{"compound": "Mo₃TaCN", "space_group": "Imm2", "method": "GGA-PBEsol", "longitudinal speed of sound in a polycrystal [km/s]": 6.773, "transverse speed of sound in a polycrystal [km/s]": 3.858, "elastic Debye temperature [K]": 554.1}
{"compound": "CsCl-type IrGa", "space_group": "Pm-3m", "method": "GGA-PBEsol", "longitudinal speed of sound in a polycrystal [km/s]": 4.494, "transverse speed of sound in a polycrystal [km/s]": 1.867, "elastic Debye temperature [K]": 262.1}
{"compound": "ScPtAs", "space_group": "F-43m", "method": "GGA-PBEsol", "longitudinal speed of sound in a polycrystal [km/s]": 4.610, "transverse speed of sound in a polycrystal [km/s]": 2.299, "elastic Debye temperature [K]": 288.4}
{"compound": "antiperovskite InSc₃N", "space_group": "Pm-3m", "method": "PET-OMAD-S (machine-learned potential)", "longitudinal speed of sound in a polycrystal [km/s]": 6.508, "transverse speed of sound in a polycrystal [km/s]": 3.980, "elastic Debye temperature [K]": 506.8}
{"compound": "InNiRhLi", "space_group": "F-43m", "method": "MACE-MPA-0 (machine-learned potential)", "longitudinal speed of sound in a polycrystal [km/s]": 4.246, "transverse speed of sound in a polycrystal [km/s]": 1.866, "elastic Debye temperature [K]": 256.2}
{"compound": "GaPd", "space_group": "P2₁3", "method": "PET-OMAD-S (machine-learned potential)", "longitudinal speed of sound in a polycrystal [km/s]": 4.562, "transverse speed of sound in a polycrystal [km/s]": 2.237, "elastic Debye temperature [K]": 306.7}
{"compound": "rock-salt SnTe", "space_group": "Fm-3m", "method": "PET-OMAD-S (machine-learned potential)", "longitudinal speed of sound in a polycrystal [km/s]": 3.312, "transverse speed of sound in a polycrystal [km/s]": 1.812, "elastic Debye temperature [K]": 191.5, "observed": "longitudinal speed of sound 3250 m/s, or 3.25 km/s (ultrasonic pulse echo), transverse speed of sound 1750 m/s, or 1.75 km/s (ultrasonic pulse echo), Debye temperature 132 K (cubic)"}
{"compound": "SnMnNa₂STe₃", "space_group": "Cm", "method": "GGA-PBEsol", "longitudinal speed of sound in a polycrystal [km/s]": 2.663, "transverse speed of sound in a polycrystal [km/s]": 1.167, "elastic Debye temperature [K]": 126.6}